First-principles data

An O atom (bonded to 2 Ga and 1 Zn; 2.88 Å from the defect) at interstitial H (charge +1; as a hydroxyl; nearest metals Zn at 2.4 Å, Zn at 2.5 Å, Zn at 2.5 Å, Zn at 2.6 Å and Zn at 2.6 Å) in amorphous Ga-Zn-O with Ga:Zn = 1:5 was studied in r2SCAN (remark: such values missed their lab check; a learned potential made the glass), where its ¹⁷O C_Q equals 5.84 MHz and its electric-field-gradient (EFG) asymmetry η equals 0.10.
Within HSE06 ΔSCF on r2SCAN geometries, the vacancy–hydrogen complex (V_Ga–H_i) in monoclinic gallium oxide (charge -2, on the Ga site with 4 O at 1.84 to 1.87 Å, the Ga site with 4 O at 1.84 to 1.87 Å and the Ga site with 4 O at 1.84 to 1.87 Å, atom: Ga with 6 O at 1.94 to 2.02 Å, part of the defect) (remark: such values missed their lab check, which had only other elements) is found to have a Ga 2p BE shift referenced to the mean over Ga sites in the pristine host of -0.75 eV.
Within r2SCAN, titanium replacing boron in cubic BN (boron nitride) in No. 216 (defect charge of +1) is found to have a Ti off-centering distance d_off of 0.00 angstrom.
the reaction SiCl4* → SiCl3* + Cl* on Si-terminated MnP-type RhSi(011) (axes b < a < c) was studied in harmonic transition-state theory on r2SCAN+rVV10//rev-vdW-DF2 (remark: the same calculation in rev-vdW-DF2 missed its lab check on barriers), where its log10 k_fwd (s⁻¹) at 200 °C equals 1.8, its log10 k_fwd (s⁻¹) at 300 °C equals 3.7, its log10 k_fwd (s⁻¹) at 400 °C equals 5.0, its log10 of the backward rate constant in site⁻¹ s⁻¹ at 300 °C and unit coverages equals -8.7 and its base-10 logarithm of the reactive sticking coefficient at 300 °C equals -8.0.
A Ga atom (bonded to 5 O; 3.67 Å from the defect) at an O vacancy holding one H (charge +1; as H on metal; the missing O was bonded to 1 In and 3 Zn; nearest metals Zn at 1.9 Å, Zn at 1.9 Å, Zn at 1.9 Å, In at 2.4 Å and Zn at 3.4 Å) in amorphous In-Ga-Zn oxide (In:Ga:Zn = 1:1:4) was studied in HSE06 on r2SCAN geometries (remark: such values missed their lab check; a learned potential made the glass), where its C_Q (e²qQ/h) of ⁷¹Ga equals -13.3 MHz.
An O atom (bonded to 1 In, 1 Ga and 2 Zn; 3.91 Å from the defect) at an O vacancy holding one H (charge +1; as H on metal; the missing O was bonded to 1 In, 1 Ga and 1 Zn; nearest metals Ga at 1.8 Å, In at 2.1 Å, Zn at 2.5 Å, Ga at 2.8 Å and Zn at 3.4 Å) in non-crystalline In–Ga–Zn oxide with [In]:[Ga]:[Zn] = 1:2:1 was studied in HSE06 on r2SCAN geometries (remark: such values missed their lab check; a learned potential made the glass), where its ¹⁷O C_Q equals 1.47 MHz.
Within HSE06 on r2SCAN geometries, an In atom (bonded to 5 O; 3.77 Å from the defect) at interstitial H (charge -1; as H on metal; nearest metals Zn at 1.7 Å, Zn at 1.7 Å, Ga at 2.6 Å, Zn at 2.7 Å and Ga at 3.0 Å) in non-crystalline In–Ga–Zn oxide with [In]:[Ga]:[Zn] = 1:3:6 (remark: such values missed their lab check, which had only other elements; a learned potential made the glass; usually not the lowest form at this charge) is found to have a ¹¹⁵In nuclear quadrupole coupling constant (C_Q) of 280 MHz.
A scandium vacancy in cubic scandium oxide in No. 206 (global-minimum configuration found for each charge state) was studied in HSE06 (remark: not checked against measurements), where its defect relaxation volume for q = 0 equals 4.1 Å3.
Within rev-vdW-DF2//r2SCAN+rVV10, NO on Si(100)-(2×1) bearing an OH–H pair on every dimer in the same-side (non-alternating) arrangement along the row (coverage 0.85 per nm², reacted: its N on 2 Si, its O on 1 Si, inserted into a surface bond, and in the surface 2 Si-Si bonds opened) (remark: not checked against measurements; other products may be lower) is found to have a reactive adsorption energy relative to the gas-phase molecule (negative = exothermic) of -1.73 eV.
wurtzite GaN co-doped with Mg (4.17% of cation sites) and Zr (4.17% of cation sites) (0 GPa, one Ga44Mg2Zr2N48 quasirandom supercell, lowest of the unconstrained ferroelectric switching paths found, 48 formula units) was studied in r2SCAN+rVV10 (remark: not checked against measurements), where its polarization switching barrier equals 114.1 meV per formula unit.
An O atom (bonded to 1 In, 1 Ga and 2 Zn; 3.05 Å from the defect) at an O vacancy (charge +2; the missing O was bonded to 2 Ga and 1 Zn; nearest metals Ga at 2.3 Å, Zn at 2.6 Å, Ga at 3.0 Å, Ga at 3.4 Å and Zn at 3.4 Å) in InGaZnO4 with an amorphous structure was studied in r2SCAN (remark: such values missed their lab check; a learned potential made the glass), where its ¹⁷O C_Q equals -1.24 MHz and its electric-field-gradient (EFG) asymmetry η equals 0.78.
Within r2SCAN+rVV10, pseudomorphic W on Mo(110) (3 monolayers) is found to have a surface work function of 5.00 eV, a d_min between first-ML atoms and substrate Mo of 2.73 angstrom, a net Bader charge per atom of the first layer of -0.05 e, an abs(μ_spin) per atom (Hirshfeld, top layer) of 0.00 μB and an εd − EF (top layer) of 0.00 eV.